First-principles data

GaP [F-43m] was studied in r2SCAN, where its Bader charge of P on the site beside 4 Ga equals -0.91 e and its Bader charge of Ga on the site beside 4 P equals 0.91 e.